DFT results

BaAgIn4 (space group Cmcm, No. 63) | r²SCAN | ⟨V_Bader⟩(Ba): 27.6 Å^3 | ⟨V_Bader⟩(Ag): 23.5 Å^3 | ⟨V_Bader⟩(In): 28.1 Å^3
Rb2AmTe3O12 (space group R-3m, No. 166) | r²SCAN | ⟨V_Bader⟩(Rb): 29.9 Å^3 | ⟨V_Bader⟩(Am): 15.7 Å^3 | ⟨V_Bader⟩(Te): 8.5 Å^3 | ⟨V_Bader⟩(O): 15.6 Å^3
Ca2Ir2Sn (space group Immm) | r²SCAN | ⟨V_Bader⟩(Ca): 13.7 Å^3 | ⟨V_Bader⟩(Ir): 29.2 Å^3 | ⟨V_Bader⟩(Sn): 24.9 Å^3
C7H7ClCuNO (space group P21/c, No. 14) | r²SCAN+rVV10 | ⟨V_Bader⟩(N): 13.3 Å^3 | ⟨V_Bader⟩(H): 6.1 Å^3 | ⟨V_Bader⟩(Cu): 13.6 Å^3 | ⟨V_Bader⟩(C): 9.9 Å^3 | ⟨V_Bader⟩(O): 18.2 Å^3 | ⟨V_Bader⟩(Cl): 27.5 Å^3
Cd(BF4)F (space group C2/c, No. 15) | r²SCAN | ⟨V_Bader⟩(Cd): 15.1 Å^3 | ⟨V_Bader⟩(B): 1.0 Å^3 | ⟨V_Bader⟩(F): 16.3 Å^3
SrCu4TiO(PO4)4 (space group P4212) | r²SCAN+U | ⟨V_Bader⟩(Sr): 17.9 Å^3 | ⟨V_Bader⟩(Cu): 10.7 Å^3 | ⟨V_Bader⟩(Ti): 7.7 Å^3 | ⟨V_Bader⟩(P): 2.7 Å^3 | ⟨V_Bader⟩(O): 14.0 Å^3
beryllium bromide (space group Ibam, No. 72) | r²SCAN+rVV10 | ⟨V_Bader⟩(Be): 2.1 Å^3 | ⟨V_Bader⟩(Br): 38.2 Å^3
CuAgSn (space group Immm, No. 71) | r²SCAN | ⟨V_Bader⟩(Cu): 13.4 Å^3 | ⟨V_Bader⟩(Ag): 18.9 Å^3 | ⟨V_Bader⟩(Sn): 22.2 Å^3